crystal, space group, system, theory, remark, result
MgFeCu2, "P4/nmm, tetragonal", -, r2SCAN meta-GGA, the magnetic order is undecided, maximum local moment m_max 3.04 μ_B; magnetic polarization J 0.61 T; magnitude of the spin polarisation of the Fermi-level density of states 26 %; ferromagnetic stabilization energy relative to the lowest competing magnetic order 0.0 meV per magnetic atom
Mn3CoP3, "P4/nmm, tetragonal", -, r²SCAN+rVV10, -, total magnetic moment per atom 0.0 Bohr magnetons per atom
CuCl2, "I4_1/a, tetragonal", -, a test of r²SCAN+U's magnetic order (no splitting calculated), not an altermagnet, average altermagnetic spin splitting (HSE06) 0.000 eV
Ga2Te, "I4_1/amd, tetragonal", -, r²SCAN+rVV10, -, D_calc 5.31 g cm⁻³; energy of cohesion 3.08 eV/atom; DOS at E_F 0.007 per eV per atom
ZrSnO3, P21/c, -, r²SCAN+rVV10, -, total magnetic moment per atom 0.0 Bohr magnetons per atom
ZrRh2Pt, P4/mmm, -, r2SCAN meta-GGA, -, total magnetic moment per atom 0.0 Bohr magnetons per atom
paratellurite (TeO2), -, (101) face, r²SCAN+rVV10, -, surface formation energy 0.5 J m-2
SiPN3, "Cc, monoclinic", (111) face, r2SCAN meta-GGA, may be polar, surface formation energy 2.2 J m-2